First-principles data

* amorphous Al<sub>2</sub>O<sub>3</sub> film surface with an areal OH density of 7.2/nm², MoO2Cl2 adsorbed on a full inhibitor layer of acetylacetone (enol) (bound by Hacac + OH* → C5H7O2* + H2O; 3.6 per nm²), less one molecule per cell,, lateral cell area 1.11 nm², under 10 Pa of gas: transition-state theory on HSE06-D3(BJ)//r2SCAN+rVV10 (remark: not checked against measurements; it binds more strongly between the inhibitors; one patch of a glass that a learned potential made; rates may be too high at low temperature; the slab has a lower form; with estimated vibrations) log10(θ) at adsorption-desorption equilibrium for the intact molecule, 400 °C, reactions ignored -9.9
* clean (110) facet of W, (3-aminopropyl)triethoxysilane adsorbed, lateral cell area 1.13 nm², under 10 Pa of gas: transition-state theory on optB88-vdW//r2SCAN+rVV10 (remark: not checked against measurements) log10(θ) at adsorption-desorption equilibrium for the intact molecule, 250 °C, reactions ignored 0.0
* amorphous SiO<sub>2</sub> with an OH density of 4.1 per nm², holding the product of O-H* + MoO<sub>2</sub>Br<sub>2</sub> → O-MoO<sub>2</sub>Br* + HBr, H2 adsorbed, lateral cell area 1.45 nm², under 10 Pa of gas: transition-state theory on HSE06-D3(BJ)//r2SCAN+rVV10 (remark: not checked against measurements; one patch of a glass that a learned potential made; the slab has a lower form) log10(θ) at adsorption-desorption equilibrium for the intact molecule, 250 °C, reactions ignored -7.1
* amorphous HfO<sub>2</sub> film surface with an areal OH density of 6.7/nm², HfI4 adsorbed on a full inhibitor layer of ethanol (bound by EtOH + OH* → C2H5O* + H2O; 5.9 per nm²), less one molecule per cell,, lateral cell area 1.19 nm², under 10 Pa of gas: transition-state theory on HSE06-D3(BJ)//r2SCAN+rVV10 (remark: not checked against measurements; one patch of a glass that a learned potential made; with estimated vibrations) log10(θ) at adsorption-desorption equilibrium for the intact molecule, 250 °C, reactions ignored -3.6
* clean (110) facet of Mo, WF6 adsorbed, lateral cell area 1.12 nm², under 10 Pa of gas: transition-state theory on rev-vdW-DF2//r2SCAN+rVV10 (remark: this method missed its lab check on desorption; the adsorbed molecule has a nearly broken bond) log10(θ) at adsorption-desorption equilibrium for the intact molecule, 250 °C, reactions ignored 0.0
* hydroxylated m-ZrO<sub>2</sub>(-111) with 4.5 × 10¹⁴ bridging OH/cm², H2 adsorbed on a full inhibitor layer of butylphosphonic acid (bound by BuPO3H2 + OH* → PC4H10O3* + H2O; 4.5 per nm²), lateral cell area 1.33 nm², under 10 Pa of gas: transition-state theory on HSE06-D3(BJ)//r2SCAN+rVV10 (remark: r2SCAN+rVV10 missed its lab check on layers' densities and losses; the reference surface relaxed to a lower form) log10(θ) at adsorption-desorption equilibrium for the intact molecule, 250 °C, reactions ignored -6.6
* 2×1-reconstructed Si(100) with both atoms of each dimer terminated by one H apiece, PCl3 adsorbed, lateral cell area 1.18 nm², under 10 Pa of gas: transition-state theory on rev-vdW-DF2//r2SCAN+rVV10 (remark: not checked against measurements) log10(θ) at adsorption-desorption equilibrium for the intact molecule, 250 °C, reactions ignored -9.5
* amorphous Si<sub>3</sub>N<sub>4</sub> with surface densities of 4.3 NH<sub>2</sub> and 4.3 NH per nm², tetrakis(dimethylamido)hafnium adsorbed on a full inhibitor layer of CF3COOH (bound by CF3COOH + NH2* → C2O2F3* + NH3; 3.4 per nm²), less one molecule per cell,, lateral cell area 1.16 nm², under 10 Pa of gas: transition-state theory on optB88-vdW//r2SCAN+rVV10 (remark: not checked against measurements; one patch of a glass that a learned potential made; the slab has a lower form; with estimated vibrations) log10(θ) at adsorption-desorption equilibrium for the intact molecule, 250 °C, reactions ignored -5.9
* clean (0001) facet of Ru, tetrakis(ethylmethylamido)hafnium adsorbed on a full inhibitor layer of butanal (bound by butanal → C4H7O* + ½ H2; 3.8 per nm²), lateral cell area 1.57 nm², under 10 Pa of gas: transition-state theory on r2SCAN+rVV10 (remark: not checked against measurements; with estimated vibrations) log10(θ) at adsorption-desorption equilibrium for the intact molecule, 250 °C, reactions ignored -9.3
* TiN(100) (clean surface), diethylzinc adsorbed, lateral cell area 1.16 nm², under 10 Pa of gas: transition-state theory on optB88-vdW//r2SCAN+rVV10 (remark: not checked against measurements) log10(θ) at adsorption-desorption equilibrium for the intact molecule, 250 °C, reactions ignored -3.8
* clean (111) facet of Cu, H2O adsorbed on a full inhibitor layer of acetic acid (bound by AcOH → C2H3O2* + ½ H2; 6.7 per nm²), lateral cell area 1.48 nm², under 10 Pa of gas: transition-state theory on optB88-vdW//r2SCAN+rVV10 (remark: r2SCAN+rVV10 missed its lab check on layers' densities and losses; includes a rearrangement of the surface) log10(θ) at adsorption-desorption equilibrium for the intact molecule, 250 °C, reactions ignored -10.4